PBE0-D3(BJ)//ωB97X-D3(BJ) run on reactant adduct of the vapor-phase abstraction step Hf(CH3O)4 + CH3 → Hf(CH3O)3(HCHO) + CH4, doublet state (remark: not checked against measurements) finished: ΔH(298 K) relative to separated reactants = -7.5 kJ/mol
PBE0-D3(BJ)//ωB97X-D3(BJ) run on product complex of the gas-phase silylation Cu(iPr-amd) + SiH2Cl2 → Cu(SiHCl2) + HiPr-amd, singlet; HiPr-amd: N,N'-diisopropylacetamidine, iPr-amd: N,N'-diisopropylacetamidinate (remark: not checked against measurements) finished: ΔH(298 K) relative to separated reactants = -201.2 kJ/mol
r2SCAN-D4//ωB97X-D3(BJ) run on the reactant complex of the gas-phase protolysis Al(OH)2F + H2O → Al(OH)3 + HF, singlet (remark: not checked against measurements) finished: ΔH(298 K) relative to separated reactants = -102.8 kJ/mol
PW6B95-D3(BJ)//ωB97X-D3(BJ) run on encounter complex in the gas-phase protolytic reaction of Sn(CH3O)Cl with CH3OH yielding Sn(CH3O)2 and HCl, spin multiplicity 1 (remark: not checked against measurements) finished: ΔH(298 K) relative to separated reactants = -53.6 kJ/mol